Calculated properties

[r2SCAN+SOC] NbW2S6, S_{W}^0 defect (site 1 of 2) in a sheet, 27-atom cell: work function φ = 5.89 eV
[PBE] Mo3B2(100) surface [P4/mbm], 9.0 Å film: work function φ = 4.39 eV